Ti6WRh5 (Cmmm) by DFT (r2SCAN) => interband ε2 (3 eV) 17, interband ε2 (5 eV) 12